DFT results

We ran r²SCAN+rVV10 on the removal of one surface atom as SiCl(g) on Si(111) with top-site H termination (one H per top Si atom) and 7.8 Cl per nm² substituted for H (A = 1.15 nm² per surface cell) (remark: not checked against measurements; an upper bound) and found that its removal energy (at the easiest site found, with any ligands taken from the surface) is 6.27 eV.